Calculated properties

crystal  space group  system  theory  remark  result  measured
Na2Mn2AsP  P4mm  -  DFT (PBEsol)  not the ground state  density of states within about 0.2 eV of the Fermi level 0.572 states/eV per atom; spin polarisation near the Fermi level -8.75 %; largest spin moment on one atom 1.558 μB  -
As2S3  C2/m  on the lattice of As2Se3  PBE+D3(BJ)  -  calculated smallest direct gap 0.807 eV  unstrained As2S3 (phase not stated): smallest direct gap = 2.9 eV (single crystal, 10 K, strong direct-transition edge, optical absorption)
SnSe (tin(II) selenide)  No. 63  -  optB88-vdW  -  mean electron effective mass 0.22 m_e  -
In₂GaP₂As  No. 44  -  HSE06@PBE  -  calculated band gap 0.79 eV  -